Computed values

According to r2SCAN+rVV10, rocksalt AgCl has a formation energy per atom of -0.67 eV atom⁻¹. When it is measured, the formation enthalpy is -127.07 kJ/mol (cerargyrite, 298 K). At the DFT-r2SCAN level, tetragonal CsRu₂P₂ (cesium ruthenium phosphide) in I4/mmm shows a formation energy per atom of -0.75 eV atom⁻¹. At the DFT-r2SCAN level, trigonal TlSbO₃ in P3̄1c shows a formation energy per atom of -1.40 eV atom⁻¹. At the DFT-PBEsol level, RaIn2Ga2 in I4/mmm shows a formation energy per atom of -0.38 eV atom⁻¹. According to r2SCAN+D4, trigonal AsTeI in P3m1 has a formation energy per atom of -0.12 eV atom⁻¹. According to DFT-r2SCAN, triclinic Y₂Ti₃MoO₁₂ (yttrium titanium molybdenum oxide) in P1̄ has a formation energy per atom of -3.28 eV atom⁻¹. At the DFT-r2SCAN level, BaTiO3 in Amm2 shows a formation energy per atom of -3.41 eV atom⁻¹. Experimentally, BaTiO3 (P4mm) has a formation enthalpy of -394.8 kcal/mol, or -3.424 eV/atom. At the DFT-r2SCAN level, hexagonal Zr₅Sb₃As in P6₃/mcm shows a formation energy per atom of -0.94 eV atom⁻¹. According to DFT-PBE, tetragonal BaHfN₂ (barium hafnium nitride) in P4/nmm has a formation energy per atom of -1.32 eV atom⁻¹. According to DFT-r2SCAN, tetragonal BaSn₂P₂ (barium tin phosphide) in P4₂mc has a formation energy per atom of -0.55 eV atom⁻¹. According to DFT-r2SCAN, Ca2MnAs2 in Cmc21 has a formation energy per atom of -1.17 eV atom⁻¹. According to DFT-r2SCAN, U2Zr3Sn4 in P63/mcm has a formation energy per atom of -0.45 eV atom⁻¹.